r2SCAN+rVV10 predicts that MoOCl4 adsorbed on a full inhibitor layer of aniline (bound by aniline → C6H6N* + ½ H2; 4.5 per nm²) on bare TiN(100) (1.78 nm² cell) (remark: not checked against measurements; its electronic state is in doubt; the adsorbed precursor is ionized, so this holds only at about one per cell) has a molecular adsorption energy (negative if bound) of -1.44 eV.

r2SCAN+rVV10 predicts that Mo(CO)6 adsorbed on a full inhibitor layer of (dimethylamino)trimethylsilane (bound by SiMe3(NMe2) + H* → SiC3H9* + C2H7N; 2.7 per nm²) on amorphous Al₂O₃ with 7.2 OH/nm² (surface cell area 1.11 nm²) (remark: not checked against measurements; one patch of a glass that a learned potential made; the slab has a lower form) has a molecular adsorption energy (negative if bound) of -0.63 eV.